At the HSE06 level, BaGa$_2$H$_2$ [P$\bar{3}$m1] (r2SCAN structure) (remark: its Fermi surface is small, so slight doping could change this greatly) shows a (ρ₀λ)_a, constant mean free path of 237 ×10⁻¹⁶ Ω m², a ρ₀λ product along c (constant mean free path approximation) of 336 ×10⁻¹⁶ Ω m² and a resistivity-mean free path product ρλ in the constant-λ approximation (from the orientationally averaged conductivity) of 263 ×10⁻¹⁶ Ω m².
According to r2SCAN-D4//PBE0-D3(BJ), the gas-phase reaction CH3C(CH2)NC(CH3)NC(CH3)CH3 → CH3C(CH2)NCCH3 + CH3C(CH3)N (remark: not checked against measurements) has an enthalpy of reaction at 298 K of 308.6 kJ/mol.
At the rev-vdW-DF2 on r2SCAN+rVV10 geometries level, one H2O molecule in non-crystalline SiO$_2$ (at one cell's lowest site, centred 2.69 Å from the nearest atom of the undisturbed glass, closest contact H to O 2.06 Å) (remark: not checked against measurements; a learned potential made the glass) shows a solution energy (relative to the free gas, negative if bound) of -0.36 eV.
According to r2SCAN+rVV10, In-doped wurtzite GaN with In on 8.33% of cation sites ((0001) film at +3% biaxial strain, one quasi-random Ga44In4N48 cell) has a (Z*$_{11}$ + Z*$_{22}$)/2 of Ga, mean, with axis 3 along c of 2.70 e, a mean Born dynamical charge of Ga along [0001] or [001] (c axis) of 2.79 e, a (Z*$_{11}$ + Z*$_{22}$)/2 of In, mean, with axis 3 along c of 2.78 e, a mean Born dynamical charge of In along [0001] or [001] (c axis) of 2.99 e, a (Z*$_{11}$ + Z*$_{22}$)/2 of N, mean, with axis 3 along c of -2.70 e and a mean Born dynamical charge of N along [0001] or [001] (c axis) of -2.81 e.
At the r2SCAN-D4//ωB97X-D3(BJ) level, the InF⁺ + OH + 2e⁻ channel in electron ionization of gas-phase InF(OH) (remark: not checked against measurements) shows a thermodynamic threshold (T = 0 K) of 11.51 eV.
According to RPBE//rev-vdW-DF2, the H-transfer step from adsorbed CH$_3$C(O)O to the Rh(211) surface, CH$_3$C(O)O* → CH$_2$C(O)O* + H* has an activation barrier relative to the adsorbed reactant of 1.67 eV.
At the ωB97M-V without VV10//ωB97X-D3(BJ) level, gaseous RhOF (name: fluorooxorhodium) (remark: not checked against measurements) shows a rotationally averaged electronic polarisability in the static limit of 5.01 Å³.
According to ωB97M-V//ωB97X-D3(BJ), gaseous GeMe(OH)2 (name: dihydroxo(methyl)germanium) has an E(cation//cation) − E(cation//neutral) of -1.23 eV and an anion relaxation energy (E$_{relaxed}$ − E$_{neutral}$ geometry) of -0.75 eV.